Calculated properties

Within rev-vdW-DF2, atomic Cl adsorbed on Si-terminated Mo3Si(110) precovered with 5.9 O per nm² (1.35 nm² cell) (remark: this method missed its lab check on clean surfaces) is found to have an adsorption energy (negative if bound) of -3.39 eV and a change in adsorption energy from the clean surface (positive if weaker) of -0.04 eV.